Computed values

4H-SiC, Sc–Si complex (ScSi–SiC), lowest-energy configuration for each charge state | r²SCAN (remark: not checked against measurements) | minimum principal component of the elastic dipole tensor, charge state +3, Fermi level at the valence band maximum (positive for expansion): 4.9 eV | middle eigenvalue of the elastic dipole tensor, charge state +3, EF at the valence band maximum (positive for lattice expansion): 18.5 eV | highest principal component of the elastic dipole tensor, P_max (charge state +3, Fermi level at the valence band maximum, positive for expansion of the host): 25.2 eV
hexagonal GeO2, F–vacancy complex (FO–VO), lowest-energy configuration for each charge state | HSE (remark: not checked against measurements) | minimum principal component of the elastic dipole tensor, charge state -1, Fermi level at the valence band maximum (positive for expansion): -10.2 eV | middle eigenvalue of the elastic dipole tensor, charge state -1, EF at the valence band maximum (positive for lattice expansion): -2.0 eV | highest principal component of the elastic dipole tensor, P_max (charge state -1, Fermi level at the valence band maximum, positive for expansion of the host): -0.8 eV
monoclinic HfO2 in #14, Ca–H complex (Ca_Hf–H_i), lowest-energy configuration for each charge state | r²SCAN (remark: the pair may not be bound; not checked against measurements) | minimum principal component of the elastic dipole tensor, charge state -3, Fermi level at the valence band maximum (positive for expansion): 9.6 eV | middle eigenvalue of the elastic dipole tensor, charge state -3, EF at the valence band maximum (positive for lattice expansion): 14.2 eV | highest principal component of the elastic dipole tensor, P_max (charge state -3, Fermi level at the valence band maximum, positive for expansion of the host): 24.9 eV
α-quartz SiO2, Mg–K complex (Mg_Si–K_i), lowest-energy configuration for each charge state | r²SCAN (remark: depends on the cell's size; not checked against measurements) | minimum principal component of the elastic dipole tensor, charge state -1, Fermi level at the valence band maximum (positive for expansion): 5.1 eV | middle eigenvalue of the elastic dipole tensor, charge state -1, EF at the valence band maximum (positive for lattice expansion): 12.1 eV | highest principal component of the elastic dipole tensor, P_max (charge state -1, Fermi level at the valence band maximum, positive for expansion of the host): 21.7 eV
CuAu-I ordered InGaAs2 in #115, Os replacing Ga (OsGa), chemically ordered alloy, most stable configuration at every charge state | DD-r²SCAN (remark: not checked against measurements) | minimum principal component of the elastic dipole tensor, charge state +1, Fermi level at the valence band maximum (positive for expansion): -2.3 eV | middle eigenvalue of the elastic dipole tensor, charge state +1, EF at the valence band maximum (positive for lattice expansion): 0.0 eV | highest principal component of the elastic dipole tensor, P_max (charge state +1, Fermi level at the valence band maximum, positive for expansion of the host): 0.0 eV
Si2N2O in Cmc21, interstitial Pt, in the lowest form on its migration path | GGA-PBEsol (remark: a rival form or path lies close; not checked against measurements) | algebraically smallest eigenvalue of Pij, the elastic dipole tensor, in the 0 charge state (positive if the crystal expands): 1.5 eV | middle principal value of the elastic dipole tensor Pij at q = 0 (positive = expands the crystal): 4.2 eV | largest principal value of the elastic dipole tensor in charge state 0 (positive for lattice expansion): 5.0 eV
Si, S–Te complex (SSi–TeSi), lowest-energy configuration for each charge state | DD-r²SCAN | minimum principal component of the elastic dipole tensor, charge state +1, Fermi level at the valence band maximum (positive for expansion): 4.4 eV | middle eigenvalue of the elastic dipole tensor, charge state +1, EF at the valence band maximum (positive for lattice expansion): 4.4 eV | highest principal component of the elastic dipole tensor, P_max (charge state +1, Fermi level at the valence band maximum, positive for expansion of the host): 14.0 eV
C in Fd-3m, Sn on C's site next to a vacancy of C, in its lowest form at each charge | DD-r²SCAN | minimum principal component of the elastic dipole tensor, charge state -1, Fermi level at the valence band maximum (positive for expansion): 1.7 eV | middle eigenvalue of the elastic dipole tensor, charge state -1, EF at the valence band maximum (positive for lattice expansion): 43.3 eV | highest principal component of the elastic dipole tensor, P_max (charge state -1, Fermi level at the valence band maximum, positive for expansion of the host): 50.1 eV
c-BN, Hf in an interstitial position (Hf_i), minimum-energy geometry along the jump path | HSE (remark: not checked against measurements) | minimum principal component of the elastic dipole tensor, charge state +2, Fermi level at the valence band maximum (positive for expansion): 50.7 eV | middle eigenvalue of the elastic dipole tensor, charge state +2, EF at the valence band maximum (positive for lattice expansion): 61.2 eV | highest principal component of the elastic dipole tensor, P_max (charge state +2, Fermi level at the valence band maximum, positive for expansion of the host): 89.7 eV
ZnO, S–S complex (SO–SO), lowest-energy configuration for each charge state | DD-r²SCAN (remark: the pair may not be bound; not checked against measurements) | algebraically smallest eigenvalue of Pij, the elastic dipole tensor, in the 0 charge state (positive if the crystal expands): 23.4 eV | middle principal value of the elastic dipole tensor Pij at q = 0 (positive = expands the crystal): 23.5 eV | largest principal value of the elastic dipole tensor in charge state 0 (positive for lattice expansion): 24.4 eV
β-Ga2O3 in C2/m, Ca on Ga's site next to interstitial H, in its lowest form at each charge | DD-r²SCAN (remark: not checked against measurements) | algebraically smallest eigenvalue of Pij, the elastic dipole tensor, in the 0 charge state (positive if the crystal expands): 10.6 eV | middle principal value of the elastic dipole tensor Pij at q = 0 (positive = expands the crystal): 18.2 eV | largest principal value of the elastic dipole tensor in charge state 0 (positive for lattice expansion): 18.9 eV
monoclinic ZrO2, N–Sr complex (NO–SrZr), lowest-energy configuration for each charge state | r²SCAN (remark: not checked against measurements) | minimum principal component of the elastic dipole tensor, charge state +3, Fermi level at the valence band maximum (positive for expansion): 10.2 eV | middle eigenvalue of the elastic dipole tensor, charge state +3, EF at the valence band maximum (positive for lattice expansion): 20.3 eV | highest principal component of the elastic dipole tensor, P_max (charge state +3, Fermi level at the valence band maximum, positive for expansion of the host): 23.3 eV